Relaxed structures from a DFT study of interstitial H near the interface of Si2N2O on Si(001)

They can include metastable forms and reference structures, such as a clean host or a free molecule. Learned potentials proposed many of the starting structures, and made any amorphous part.

A periodic cell (H9N50O25Si161, charge -1), relaxed in HSE06:
245
Lattice="11.5491 0 0 0 11.5491 0 -0.0578 0.2343 28.0609" pbc="T T T"
O 7.348 7.493 0.113
N 11.325 0.227 0.173
N 3.502 3.324 0.371
Si 9.499 3.912 0.739
Si 6.54 11.496 0.679
Si 1.375 0.333 0.898
Si 5.093 3.693 0.947
Si 5.882 7.636 0.868
Si 1.354 7.765 0.923
Si 9.701 0.105 0.985
Si 10.471 7.81 1.022
Si 2.078 4.02 1.143
Si 1.89 9.81 2.046
Si 5.817 1.812 2.124
Si 9.621 5.871 2.102
Si 5.957 9.653 2.097
Si 5.581 5.716 2.197
Si 9.53 2.064 2.26
Si 9.755 9.688 2.262
Si 1.672 2.088 2.415
Si 1.92 5.979 2.374
Si 3.896 9.769 3.376
Si 3.808 1.926 3.488
Si 7.64 5.822 3.458
Si 7.629 2.001 3.6
Si 11.475 5.782 3.61
Si 7.78 9.629 3.57
Si 0.09 9.758 3.623
Si 11.363 2.052 3.749
Si 3.825 5.941 3.699
Si 7.696 0.042 4.908
Si 3.832 0.056 4.882
Si 3.836 3.891 4.871
Si 7.674 3.948 4.906
Si 7.681 7.718 4.915
Si 11.534 7.778 4.92
Si 3.866 7.915 4.916
Si 11.514 0.087 5.015
Si 11.479 3.955 5.058
Si 1.934 0.089 6.287
Si 5.759 0.076 6.254
Si 9.575 0.061 6.326
Si 1.934 3.909 6.274
Si 9.544 3.948 6.345
Si 5.745 3.95 6.254
Si 1.926 7.809 6.272
Si 5.769 7.821 6.302
Si 9.603 7.768 6.297
Si 1.933 2.007 7.647
Si 5.766 2.021 7.611
Si 1.947 5.849 7.604
Si 5.738 5.859 7.636
Si 9.581 2.001 7.666
Si 9.588 5.86 7.686
Si 1.907 9.728 7.651
Si 5.765 9.745 7.664
Si 9.574 9.7 7.68
Si -0.011 2.001 8.982
Si 3.853 2.038 8.994
Si 7.66 2.021 9.017
Si 0.017 5.83 8.965
Si 3.827 5.84 9.011
Si 7.654 5.856 9.026
Si -0.016 9.737 9.002
Si 3.834 9.743 9.019
Si 7.66 9.747 9.055
Si 0.002 3.91 10.349
Si 0.018 7.772 10.28
Si 3.834 7.782 10.323
Si -0.008 0.116 10.384
Si 3.845 0.148 10.376
Si 7.664 0.139 10.421
Si 3.822 3.924 10.407
Si 7.666 3.923 10.406
Si 7.65 7.791 10.354
Si 9.642 7.788 11.598
Si 9.617 0.143 11.749
Si 1.93 0.174 11.746
Si 9.64 3.919 11.722
Si 1.913 7.797 11.662
Si 5.726 7.756 11.705
Si 5.732 0.157 11.79
Si 1.879 3.902 11.774
Si 5.737 3.912 11.784
Si 1.883 5.888 13.03
Si 9.635 5.904 12.973
Si 1.946 9.742 12.981
Si 5.706 9.7 13
Si 9.634 9.682 12.959
Si 5.744 5.849 13.104
Si 9.66 2.045 13.18
Si 1.895 2.03 13.258
Si 5.719 2.051 13.26
Si 7.674 9.607 14.225
Si 7.761 5.854 14.35
Si 0.022 9.828 14.281
Si 3.769 5.809 14.412
Si 11.506 6 14.374
Si 3.814 9.694 14.393
Si 7.736 2.054 14.531
Si -0.025 2.05 14.694
Si 3.786 2.046 14.711
Si 7.722 11.487 15.548
Si 3.787 7.741 15.72
Si 7.633 7.767 15.693
Si -0.002 8 15.671
Si 7.848 4.042 15.848
Si 0.026 4.198 15.849
Si 3.775 11.506 15.883
Si 11.452 11.485 15.946
Si 3.831 4.079 16.043
Si 5.875 10.963 16.793
Si 5.686 7.067 16.915
Si 9.564 8.222 16.909
H 5.822 9.474 16.876
Si 5.931 4.711 16.969
Si 1.874 7.845 17.096
Si 9.369 11.114 17.162
Si 9.743 4.462 17.286
Si 1.833 4.637 17.327
Si 1.844 11.093 17.268
O 9.321 0.98 18.008
N 1.695 6.29 18.045
N 1.919 9.429 17.989
N 9.085 9.585 18.036
H 9.98 3.359 18.233
N 6.014 2.008 18.283
O 1.554 3.476 18.48
Si 9.785 6.587 18.462
O 5.315 7.187 18.547
N 1.954 0.636 18.615
N 6.315 4.709 18.678
Si 6.162 0.438 18.786
N 8.273 7.147 19.082
Si 6.553 3.144 19.339
Si 1.744 2.18 19.434
Si 8.814 1.394 19.48
Si 8.285 8.841 19.473
Si 5.515 5.92 19.569
N 4.85 11.116 19.615
Si 3.336 0.306 19.723
Si 1.124 6.533 19.699
N 11.028 7.023 19.655
Si 1.663 9.431 19.695
N 7.555 0.312 19.89
N 8.172 2.937 19.901
H 7.913 6.658 19.895
N 3.354 1.999 20.038
O 6.796 9.309 19.954
O 0.083 9.625 20.032
N 4.108 5.097 20.078
O 10.101 1.139 20.445
N 2.107 7.886 20.359
N 2.514 10.604 20.625
Si 4.125 3.367 20.699
Si 10.842 8.38 20.724
O 5.714 3.104 20.8
N 1.339 5.289 20.805
Si 5.506 9.957 20.758
N 0.775 2.479 20.927
O 6.303 6.443 20.935
N 9.223 8.776 20.945
Si 2.988 5.431 21.295
N 4.722 8.553 21.485
Si 7.5 0.277 21.593
Si 10.803 2.064 21.569
Si 8.36 3.22 21.598
O 9.976 3.472 21.739
Si 1.324 3.867 21.792
Si 3.068 8.101 21.828
N 3.036 3.832 21.911
N 6.021 11.095 22.001
H 7.64 4.393 22.073
Si 5.908 7.443 22.17
O -0.044 8.168 22.197
Si 2.408 10.755 22.294
N 8.714 10.948 22.382
N 8.014 1.734 22.466
Si 8.688 9.27 22.494
N 3.04 6.556 22.554
N 7.166 8.474 22.789
O 3.603 11.678 22.779
O 1.065 11.414 22.85
N 2.558 9.231 22.999
Si 5.134 0.296 23.226
N 10.735 1.428 23.204
H 6.019 2.526 23.345
Si 9.124 0.718 23.403
N 5.153 2.01 23.389
N 0.78 4.232 23.449
N 5.364 6.386 23.522
H 6.762 8.898 23.623
Si 11.089 8.055 23.757
Si 0.788 1.082 23.878
O 7.932 6.041 23.893
N 9.734 9.108 23.936
N 2.182 2.11 23.976
Si 3.761 5.959 24.023
N 10.52 6.482 23.96
Si 3.855 2.589 24.297
Si 11.303 5.083 24.436
N 3.478 4.299 24.462
Si 1.874 3.662 24.679
Si 6.518 5.966 24.65
Si 2.171 9.34 24.651
Si 9.198 5.934 24.845
N 5.419 11.349 24.833
N 0.865 8.192 24.862
N 8.531 11.577 24.921
N 9.862 4.349 25.047
H 1.738 10.671 24.958
H 5.197 10.415 25.148
O 6.542 4.473 25.273
Si 9.205 10.037 25.285
O 0.538 0.706 25.442
N 3.195 6.77 25.442
O 3.432 9.286 25.748
O 6.436 7.114 25.807
N 0.671 5.51 25.88
Si 1.5 6.968 25.89
N 4.119 2.067 25.972
Si 5.418 0.978 26.071
O 8.081 9.196 26.122
N 6.862 1.956 26.164
O 8.913 6.688 26.259
O 10.402 10.488 26.302
Si 8.256 0.981 26.38
N 9.788 1.741 26.354
N 1.624 3.224 26.351
Si 10.966 0.474 26.547
Si 9.757 3.432 26.472
Si 6.877 3.618 26.628
Si 7.703 7.714 26.618
Si 3.529 7.941 26.666
Si 2.939 2.426 27.151
Si 0.795 4.408 27.264
N 8.37 3.88 27.396
N 1.968 7.667 27.408
O 5.446 11.673 27.472
O 5.793 4.223 27.62
N 10.787 3.984 27.718
H 10.009 8.176 27.671
O 2.405 1.01 27.803
O 4.693 8.021 27.75
N 8.138 0.291 28.019

A periodic cell (H8N50O25Si161), relaxed in r2SCAN:
244
Lattice="11.5491 0 0 0 11.5491 0 -0.0578 0.2343 28.0609" pbc="T T T"
O 7.349 7.447 0.101
N 11.318 0.214 0.177
N 3.495 3.313 0.344
Si 9.487 3.907 0.727
Si 6.532 11.472 0.693
Si 1.373 0.319 0.905
Si 5.088 3.688 0.926
Si 5.891 7.614 0.873
Si 1.356 7.755 0.91
Si 9.692 0.096 0.997
Si 10.469 7.813 0.994
Si 2.073 4.017 1.126
Si 1.9 9.804 2.038
Si 5.817 1.818 2.118
Si 9.62 5.878 2.082
Si 5.964 9.638 2.105
Si 5.581 5.705 2.196
Si 9.527 2.071 2.257
Si 9.759 9.682 2.263
Si 1.669 2.093 2.41
Si 1.92 5.976 2.364
Si 3.902 9.785 3.376
Si 3.806 1.955 3.491
Si 7.646 5.841 3.453
Si 7.628 2.027 3.6
Si 11.473 5.804 3.602
Si 7.788 9.648 3.578
Si 0.099 9.776 3.619
Si 11.363 2.079 3.746
Si 3.824 5.958 3.693
Si 3.839 0.083 4.882
Si 7.707 0.073 4.914
Si 3.836 3.922 4.882
Si 7.683 3.978 4.911
Si 7.69 7.74 4.917
Si -0.006 7.802 4.919
Si 3.874 7.935 4.911
Si 11.523 0.114 5.01
Si 11.482 3.986 5.057
Si 1.939 0.135 6.29
Si 5.768 0.118 6.256
Si 9.591 0.108 6.334
Si 1.932 3.961 6.286
Si 5.752 3.995 6.258
Si 1.937 7.85 6.269
Si 9.614 7.81 6.297
Si 5.777 7.859 6.298
Si 9.556 3.998 6.355
Si 5.778 2.07 7.614
Si 1.953 5.91 7.618
Si 5.75 5.909 7.641
Si 1.918 9.77 7.649
Si 1.937 2.059 7.656
Si 9.603 2.057 7.677
Si 9.606 5.919 7.699
Si 9.593 9.744 7.683
Si 5.778 9.787 7.662
Si 0.005 2.085 9.012
Si 3.864 2.101 8.996
Si 7.677 2.084 9.019
Si 0.031 5.932 8.995
Si 3.84 5.906 9.017
Si 7.667 5.924 9.031
Si 0.003 9.79 9.01
Si 3.847 9.799 9.016
Si 7.676 9.803 9.052
Si 3.845 7.85 10.332
Si 0.01 0.172 10.379
Si 3.861 0.209 10.37
Si 7.684 0.199 10.414
Si 0.035 4.022 10.372
Si 3.843 3.994 10.411
Si 7.69 3.993 10.406
Si 0.028 7.865 10.352
Si 7.667 7.859 10.366
Si 9.638 0.199 11.739
Si 1.947 0.251 11.738
Si 9.662 4.03 11.726
Si 5.739 7.844 11.706
Si 1.956 7.897 11.717
Si 9.627 7.885 11.662
Si 5.752 0.233 11.778
Si 1.92 4.031 11.803
Si 5.761 3.994 11.782
Si 9.634 5.994 13.032
Si 5.708 9.791 13.002
Si 9.587 9.79 13.037
Si 1.988 9.861 13.029
Si 9.738 2.121 13.114
Si 5.773 5.939 13.094
Si 1.962 6.007 13.118
Si 1.905 2.122 13.221
Si 5.763 2.13 13.245
Si 7.596 9.74 14.33
Si 0.032 9.854 14.276
Si 7.84 2.152 14.442
Si -0.013 6.04 14.399
Si 7.726 6.003 14.397
Si 3.893 6.013 14.505
Si 3.872 9.863 14.454
Si 0.007 2.09 14.679
Si 3.785 2.169 14.655
Si 7.698 11.673 15.614
Si 0.03 8.03 15.682
Si 7.897 4.128 15.777
Si 7.558 7.888 15.791
Si 3.91 7.963 15.84
Si 0.055 4.214 15.855
Si 11.482 11.502 15.915
Si 3.828 0.152 15.95
Si 3.839 4.194 16.01
Si 9.581 8.231 16.894
Si 5.926 0.705 17.023
Si 5.965 3.936 17.04
Si 1.915 7.862 17.094
Si 9.412 11.108 17.127
Si 9.76 4.46 17.275
Si 1.859 4.626 17.336
Si 5.732 8.307 17.344
Si 1.849 11.086 17.253
N 6.089 2.3 17.758
O 9.391 0.957 17.996
N 1.726 6.284 18.04
N 1.924 9.433 18.003
N 9.107 9.594 18.067
H 9.95 3.351 18.227
Si 9.801 6.569 18.439
O 1.634 3.422 18.47
O 5.324 7.149 18.512
N 1.932 0.561 18.631
N 6.357 4.633 18.612
Si 6.284 10.753 18.698
N 8.282 7.122 19.079
Si 6.599 3.045 19.244
Si 1.765 2.105 19.417
Si 8.805 1.221 19.458
Si 5.554 5.863 19.476
Si 8.355 8.795 19.491
N 4.777 10.757 19.58
Si 3.352 0.181 19.694
Si 1.133 6.496 19.686
N 11.032 6.982 19.659
Si 1.651 9.406 19.707
N 8.162 2.769 19.828
N 7.51 11.698 19.794
H 7.947 6.627 19.901
O 6.78 9.325 19.944
N 3.4 1.879 19.993
O 0.066 9.591 20.039
N 4.178 5.008 20.063
N 2.094 7.852 20.366
O 10.078 1.002 20.455
O 5.715 2.852 20.621
Si 4.142 3.261 20.655
Si 10.858 8.331 20.742
N 2.489 10.57 20.66
N 1.367 5.22 20.754
N 0.771 2.406 20.894
O 6.334 6.373 20.878
Si 5.395 9.817 20.909
N 9.229 8.71 20.973
Si 3.018 5.342 21.259
Si 7.441 0.184 21.534
Si 10.793 1.976 21.534
Si 8.329 3.12 21.528
N 4.696 8.398 21.547
O 9.941 3.382 21.66
Si 1.321 3.802 21.758
N 3.044 3.734 21.853
H 7.59 4.308 21.942
Si 3.014 8.005 21.863
N 5.948 11.039 21.997
Si 5.913 7.296 22.167
O -0.023 8.143 22.212
Si 2.372 10.7 22.322
N 7.958 1.652 22.397
N 8.637 10.87 22.373
Si 8.671 9.2 22.517
N 3.001 6.45 22.55
N 7.133 8.405 22.749
O 3.561 11.626 22.827
O 1.011 11.334 22.868
N 2.55 9.169 23.015
Si 5.099 0.26 23.247
N 10.691 1.371 23.181
N 5.118 1.976 23.346
Si 9.072 0.655 23.375
H 6 2.466 23.425
N 0.764 4.18 23.404
N 5.357 6.257 23.493
H 6.693 8.854 23.555
Si 11.089 8.021 23.772
Si 0.744 1.024 23.878
O 7.922 5.988 23.865
N 10.512 6.445 23.925
N 9.721 9.065 23.945
N 2.142 2.052 23.957
Si 3.744 5.879 24.02
Si 3.819 2.526 24.288
N 3.445 4.23 24.442
Si 11.294 5.041 24.396
Si 6.513 5.883 24.638
Si 1.836 3.607 24.666
Si 2.174 9.305 24.673
Si 9.193 5.894 24.82
N 5.422 11.311 24.84
N 0.858 8.164 24.88
N 8.502 11.539 24.908
N 9.854 4.306 25.018
H 1.77 10.646 24.971
O 6.54 4.385 25.235
H 5.229 10.367 25.15
Si 9.177 10.002 25.292
O 0.513 0.654 25.441
N 3.204 6.72 25.428
O 3.447 9.239 25.749
N 0.674 5.463 25.837
O 6.418 7.038 25.788
Si 1.504 6.921 25.885
N 4.099 2.015 25.959
Si 5.399 0.93 26.093
O 8.031 9.155 26.097
N 6.84 1.912 26.165
O 8.909 6.657 26.229
N 9.772 1.709 26.342
N 1.598 3.172 26.341
O 10.367 10.455 26.315
Si 8.241 0.946 26.377
Si 9.743 3.402 26.457
Si 10.948 0.442 26.557
Si 6.862 3.576 26.624
Si 7.681 7.664 26.6
Si 3.544 7.888 26.664
Si 2.927 2.395 27.145
Si 0.784 4.377 27.249
N 8.355 3.857 27.379
N 1.979 7.615 27.401
O 5.424 11.63 27.489
O 5.771 4.224 27.584
H 10 8.189 27.645
N 10.772 3.971 27.697
O 4.709 7.993 27.742
O 2.405 0.979 27.803
N 8.129 0.267 28.019

A periodic cell (H17N100O50Si322, charge +1), relaxed in HSE06:
489
Lattice="11.5491 11.5491 0 -11.5491 11.5491 0 -0.0578 0.2343 28.0609" pbc="T T T"
O -4.214 7.468 0.087
O 7.343 7.477 0.105
N -0.22 11.774 0.173
N 11.322 11.764 0.178
N -8.044 14.864 0.373
N 3.505 14.878 0.37
Si -2.05 3.914 0.743
Si -5.001 11.488 0.685
Si 6.537 11.505 0.704
Si -2.038 15.457 0.73
Si -5.67 7.625 0.857
Si 5.884 7.629 0.875
Si 1.354 7.759 0.922
Si -10.174 11.867 0.908
Si 1.384 11.881 0.898
Si -6.449 15.236 0.942
Si 5.099 15.248 0.947
Si 1.358 19.303 0.9
Si -1.079 7.809 1.018
Si -1.841 11.651 0.991
Si 9.7 11.652 0.998
Si -1.079 19.358 1.011
Si 2.079 15.571 1.14
Si 2.084 4.012 1.15
Si -9.655 9.796 2.041
Si 1.898 9.808 2.042
Si -1.928 5.873 2.104
Si -5.587 9.643 2.096
Si 5.96 9.651 2.105
Si -5.728 13.357 2.126
Si 5.818 13.373 2.139
Si -1.926 17.419 2.094
Si 5.586 5.709 2.198
Si 5.583 17.266 2.2
Si -2.017 2.068 2.266
Si -1.789 9.685 2.265
Si -2.012 13.615 2.259
Si -1.793 21.23 2.265
Si 1.674 2.081 2.42
Si 1.922 5.976 2.375
Si 1.675 13.64 2.414
Si 1.918 17.531 2.367
Si -7.651 9.768 3.374
Si 3.9 9.773 3.379
Si -3.907 5.829 3.46
Si -7.74 13.475 3.492
Si 3.805 13.486 3.497
Si -3.905 17.372 3.456
Si -0.072 5.786 3.61
Si -3.764 9.63 3.571
Si 7.784 9.632 3.576
Si 0.098 9.761 3.621
Si -3.915 13.556 3.599
Si 7.634 13.56 3.61
Si -0.075 17.336 3.605
Si 0.094 21.304 3.62
Si 3.827 5.942 3.698
Si -0.182 13.607 3.75
Si 3.821 17.495 3.695
Si -0.184 2.058 3.754
Si 3.838 3.895 4.874
Si -3.87 3.961 4.913
Si -3.862 7.723 4.918
Si -0.007 7.782 4.919
Si -7.686 7.916 4.915
Si 3.872 7.917 4.913
Si -7.718 11.604 4.885
Si -3.845 11.597 4.91
Si 3.833 11.612 4.887
Si 7.7 11.598 4.914
Si -3.873 15.502 4.909
Si 3.83 15.453 4.878
Si -3.867 19.268 4.917
Si -0.018 19.328 4.92
Si -0.033 0.088 5.013
Si -0.029 11.641 5.014
Si -0.065 3.963 5.061
Si -0.07 15.513 5.057
Si -5.788 11.634 6.25
Si 1.937 3.918 6.278
Si -1.996 3.967 6.349
Si -5.78 7.829 6.295
Si -1.937 7.777 6.296
Si 1.935 7.816 6.268
Si 5.771 7.825 6.303
Si -9.621 11.641 6.292
Si -1.963 11.619 6.331
Si 1.933 11.649 6.293
Si 5.76 11.633 6.256
Si 9.581 11.618 6.332
Si -5.802 15.51 6.256
Si -2.003 15.509 6.347
Si 1.926 15.475 6.282
Si 5.745 15.511 6.251
Si -1.948 19.323 6.298
Si 1.922 19.36 6.271
Si 1.929 2.015 7.649
Si -5.811 5.873 7.63
Si 1.96 5.862 7.605
Si 5.741 5.87 7.645
Si -5.783 13.58 7.608
Si 5.765 13.583 7.608
Si 1.927 17.414 7.621
Si -1.961 2.019 7.663
Si -1.942 5.88 7.695
Si -9.653 9.725 7.651
Si -1.96 9.705 7.682
Si 1.914 9.732 7.65
Si 5.767 9.75 7.665
Si 9.574 9.704 7.683
Si -5.783 9.752 7.657
Si -1.961 13.564 7.668
Si 1.926 13.573 7.651
Si -1.968 17.421 7.693
Si -0.013 2.028 8.99
Si -3.891 5.875 9.012
Si 0.044 5.861 8.977
Si 3.832 5.856 9.022
Si 0 9.737 9.009
Si -7.72 9.753 9.005
Si -3.882 9.759 9.041
Si 3.838 9.751 9.021
Si -7.696 13.6 8.989
Si -3.886 13.582 9.012
Si -0.011 13.579 8.997
Si 3.851 13.604 8.988
Si 7.664 13.586 9.007
Si -3.897 17.418 9.039
Si -0.007 17.404 8.994
Si 3.824 17.406 9.002
Si -0.024 21.277 9.012
Si 7.66 9.752 9.057
Si -7.728 7.798 10.311
Si -3.889 7.807 10.34
Si 0.056 7.789 10.324
Si 3.838 7.798 10.342
Si -0.029 19.333 10.341
Si -0.016 0.121 10.362
Si -3.873 3.944 10.388
Si 0.029 3.947 10.359
Si 3.827 3.934 10.409
Si 7.644 7.803 10.374
Si -7.707 11.706 10.36
Si -3.88 11.697 10.406
Si 0 11.675 10.369
Si 3.845 11.713 10.366
Si 7.665 11.703 10.406
Si -3.883 15.479 10.411
Si -0.015 15.489 10.383
Si 3.818 15.494 10.397
Si -1.901 7.798 11.593
Si -1.897 3.968 11.699
Si -5.825 7.785 11.672
Si 1.958 7.831 11.734
Si 5.725 7.771 11.725
Si -9.631 11.747 11.713
Si -1.923 11.693 11.723
Si 1.931 11.747 11.734
Si 9.615 11.691 11.728
Si -1.964 19.351 11.69
Si 1.907 19.359 11.666
Si 1.906 3.932 11.802
Si -5.816 11.711 11.765
Si 5.734 11.729 11.772
Si -5.81 15.459 11.785
Si -1.934 15.475 11.761
Si 1.886 15.501 11.781
Si 5.742 15.486 11.756
Si -1.902 9.696 12.938
Si -9.642 9.777 12.941
Si -1.92 5.934 12.991
Si -5.849 9.714 12.98
Si 5.689 9.734 12.999
Si 9.56 9.735 13.033
Si 1.977 9.815 13.035
Si -1.825 2.068 13.095
Si -5.801 5.882 13.059
Si 1.934 5.903 13.101
Si -5.805 17.394 13.107
Si -1.975 17.44 13.062
Si 1.902 17.474 13.072
Si -5.82 13.589 13.25
Si -1.885 13.563 13.178
Si 1.876 13.61 13.224
Si 5.739 13.63 13.229
Si -9.639 13.577 13.252
Si -3.867 9.598 14.188
Si -3.832 5.909 14.342
Si -7.776 9.734 14.331
Si 7.572 9.671 14.328
Si 0.02 9.845 14.281
Si 0 21.393 14.268
Si -0.037 6.021 14.375
Si 7.818 13.652 14.41
Si 3.835 17.437 14.429
Si -0.052 17.552 14.386
Si 3.851 5.816 14.497
Si 3.864 9.8 14.457
Si -3.81 13.521 14.522
Si -3.88 17.356 14.455
Si -0.014 2.071 14.666
Si -7.745 13.554 14.705
Si -0.022 13.607 14.688
Si 3.769 13.652 14.651
Si -3.88 11.402 15.594
Si 7.708 11.63 15.592
Si -3.931 7.802 15.698
Si 3.766 7.807 15.723
Si 7.578 7.766 15.742
Si -0.012 8.016 15.669
Si 3.772 19.387 15.704
Si -0.013 19.56 15.653
Si -3.666 4.071 15.751
Si 0.025 4.211 15.83
Si -7.736 11.458 15.911
Si -0.093 11.499 15.941
Si -3.743 15.467 15.9
Si 0.011 15.747 15.855
Si -0.071 23.059 15.914
Si 3.836 11.652 15.976
Si 3.801 15.679 15.998
Si 3.822 4.014 16.088
Si -1.987 8.244 16.903
Si -5.691 10.672 16.882
Si -1.994 19.766 16.881
Si -5.886 8.16 17.035
Si 5.967 12.238 17.019
Si 5.946 15.457 17.009
Si 1.854 7.85 17.093
Si 5.62 7.945 17.102
Si 9.413 11.143 17.116
Si 1.854 19.412 17.079
Si -2.172 11.127 17.164
Si -5.647 15.181 17.246
Si -1.814 4.478 17.254
Si 1.811 4.627 17.328
Si -9.704 11.101 17.256
Si 1.842 11.093 17.269
Si -1.823 15.981 17.302
Si 1.818 16.188 17.323
H 5.69 9.396 17.488
N 6.129 13.839 17.775
N 1.696 6.284 18.039
N 1.936 9.43 17.992
N -2.446 9.602 18.046
N 9.076 9.612 18.002
O -2.25 12.549 18.016
O 9.34 12.511 18.03
N 1.682 17.848 18.026
N 1.905 20.99 17.976
H -1.611 3.36 18.19
N -5.466 13.692 18.258
H -1.515 14.925 18.286
Si -1.77 6.595 18.445
O -6.202 7.218 18.388
Si -1.782 18.131 18.449
O 1.5 3.474 18.478
O 5.277 7.095 18.472
O 1.586 14.998 18.461
N 6.336 16.219 18.549
N 1.927 12.141 18.641
N -9.617 12.188 18.611
Si -5.393 11.998 18.727
N -5.229 16.163 18.665
Si 6.369 11.097 18.963
N -3.279 7.162 19.075
N -3.302 18.72 19.072
Si 6.623 14.667 19.24
Si 1.718 2.184 19.426
Si 8.355 8.85 19.43
Si 1.755 13.702 19.419
Si 5.542 17.485 19.392
Si 5.502 5.854 19.484
Si -3.242 8.853 19.471
Si 8.853 12.905 19.497
Si -2.694 12.969 19.503
Si -4.911 14.725 19.526
N -0.527 7.008 19.648
N -6.698 11.184 19.604
Si 1.115 6.513 19.692
Si 1.66 9.415 19.697
N 4.808 10.918 19.659
Si 3.327 11.801 19.718
Si -8.241 11.861 19.718
Si 1.115 18.085 19.68
N -0.543 18.565 19.653
Si 1.649 20.989 19.679
O 6.771 9.513 19.757
H -3.627 6.681 19.897
O -4.73 9.376 19.929
N 7.543 11.894 19.933
N -4.054 11.997 19.883
N 8.191 14.442 19.857
H -3.659 18.246 19.896
O 0.084 9.609 20.025
N 3.397 13.501 19.963
N -8.198 13.56 19.994
N -3.303 14.522 19.975
N 4.16 16.621 19.971
O 0.066 21.18 20.01
N 4.117 5.048 20.069
N 2.089 19.443 20.334
N 2.102 7.866 20.361
O 10.107 12.646 20.479
O -1.419 12.68 20.457
N -9.036 10.6 20.613
N 2.506 10.581 20.648
O 5.718 14.481 20.597
Si 4.147 14.892 20.601
Si -0.704 8.365 20.724
Si -7.437 14.89 20.719
Si -0.707 19.933 20.714
N 1.343 5.266 20.792
O -5.274 6.454 20.806
Si -6.035 9.993 20.751
N 1.377 16.822 20.751
N 0.771 2.466 20.931
N -2.316 8.78 20.937
Si 5.398 9.896 20.945
N 0.82 14.009 20.92
O -5.843 14.578 20.863
O -5.255 17.956 20.858
N -2.337 20.357 20.922
Si 3.04 16.973 21.206
Si 2.987 5.405 21.284
N -6.821 8.568 21.421
N 4.705 8.458 21.524
Si -0.742 2.05 21.589
Si 7.481 11.834 21.649
Si -4.063 11.863 21.603
Si -0.692 13.591 21.588
Si 8.346 14.751 21.577
O -1.596 3.451 21.716
Si -3.107 14.78 21.684
Si 1.319 3.853 21.804
O -1.496 15.015 21.773
Si 1.368 15.415 21.769
N 3.093 15.373 21.829
Si 3.077 19.653 21.788
N 3.032 3.813 21.917
Si 3.016 8.055 21.855
H -3.966 4.375 21.985
N -5.533 11.119 21.996
N 6.003 11.081 22.048
Si -5.639 7.426 22.087
H -3.842 15.957 22.129
Si 5.908 7.335 22.157
O -0.037 8.154 22.194
O -0.065 19.736 22.188
Si -9.146 10.747 22.289
Si 2.394 10.736 22.315
N -2.844 10.957 22.35
N 8.691 10.943 22.404
Si -2.865 9.273 22.481
Si 8.688 9.266 22.495
N -3.51 13.295 22.494
N 8.002 13.285 22.473
N 3.081 18.093 22.474
N 3.026 6.514 22.56
N -4.38 8.448 22.731
N 7.128 8.483 22.669
O -10.494 11.41 22.832
O -7.951 11.681 22.752
O 3.6 11.668 22.761
O 1.065 11.404 22.874
N -8.978 9.216 22.977
N 2.565 9.213 23.014
N -0.82 1.42 23.217
Si -6.429 11.845 23.236
N -0.795 12.957 23.213
Si 5.105 11.86 23.271
N 0.772 4.21 23.444
Si -2.409 12.247 23.411
Si 9.124 12.265 23.432
N -6.41 13.557 23.398
N 5.149 13.572 23.367
H -5.533 14.055 23.442
N 0.806 15.793 23.408
N 5.371 6.313 23.5
N -6.163 6.369 23.452
H 6.673 8.957 23.451
H 6.038 14.044 23.455
H -4.763 8.774 23.618
Si -0.465 8.043 23.756
Si -0.466 19.602 23.755
Si 0.79 1.06 23.892
O -3.605 6.013 23.855
N -1.819 9.106 23.917
Si 0.807 12.631 23.902
O -3.618 17.615 23.879
N -1.03 18.026 23.934
N -1.839 20.641 23.932
Si 3.756 5.924 24.033
N -1.027 6.47 23.955
N -9.376 13.645 23.983
N 2.189 13.676 23.958
Si 3.777 17.512 23.968
Si -7.707 14.117 24.324
Si 3.856 14.152 24.299
Si -0.247 5.07 24.433
N 3.484 15.859 24.418
Si -0.243 16.623 24.396
N 3.466 4.277 24.474
Si -5.023 5.964 24.609
Si 2.184 20.877 24.635
Si 1.858 3.65 24.699
Si 2.165 9.322 24.674
Si 1.878 15.239 24.675
Si -5.023 17.486 24.652
Si -2.354 5.914 24.831
N -6.138 11.337 24.831
Si -2.347 17.48 24.832
N 0.863 19.742 24.843
N 0.86 8.174 24.862
H -9.786 10.668 24.915
N 5.397 11.358 24.861
N -3.017 11.562 24.913
N 8.512 11.575 24.929
N -1.685 4.334 25.039
H 1.732 10.657 24.964
N -1.684 15.892 25.018
H -6.327 10.395 25.142
H 5.162 10.428 25.184
Si -2.336 10.028 25.283
Si 9.181 10.03 25.292
O -4.977 15.994 25.259
O 6.539 16.032 25.262
N 3.205 6.769 25.429
O -11.016 12.215 25.444
N 3.203 18.337 25.378
O 0.569 12.26 25.462
O -5.112 7.136 25.741
O -8.118 9.288 25.742
O 6.422 7.092 25.794
O 3.431 9.279 25.758
N 0.699 17.035 25.827
N 0.699 5.475 25.86
Si 1.506 6.948 25.887
Si 1.511 18.506 25.855
N -7.432 13.596 25.986
N 4.125 13.636 25.969
O -3.456 9.187 26.117
O 8.051 9.182 26.106
Si -6.131 12.507 26.083
Si 5.416 12.542 26.101
O -2.653 6.671 26.237
N -4.686 13.486 26.158
N 6.862 13.513 26.156
O -2.643 18.231 26.242
O -1.128 10.485 26.28
N -1.753 13.283 26.331
N 9.791 13.282 26.347
N 1.639 14.776 26.338
O -1.167 22.024 26.3
N 1.617 3.192 26.363
Si -3.287 12.519 26.38
Si 8.252 12.535 26.399
Si -1.791 3.426 26.474
Si -1.787 14.976 26.454
Si -3.855 7.705 26.596
Si -0.572 12.021 26.55
Si 10.961 12.007 26.557
Si -4.665 15.146 26.63
Si 6.877 15.179 26.625
Si -3.862 19.247 26.611
Si 3.536 19.479 26.643
Si 3.533 7.928 26.673
Si -8.611 13.956 27.168
Si 2.943 13.982 27.155
Si 0.804 15.958 27.25
Si 0.8 4.389 27.273
N -3.178 3.877 27.392
N 1.971 7.645 27.404
N -3.17 15.417 27.384
N 1.977 19.184 27.38
O -6.094 11.65 27.475
O 5.437 11.695 27.495
O -5.757 15.76 27.605
O 5.791 15.781 27.614
N -0.764 3.987 27.715
O -6.852 8 27.727
H -1.543 8.167 27.666
N -0.757 15.542 27.691
H -1.552 19.727 27.663
O 4.697 8.014 27.751
O -9.141 12.539 27.814
O 2.41 12.564 27.799
N -3.401 11.836 28.016
N 8.133 11.848 28.029
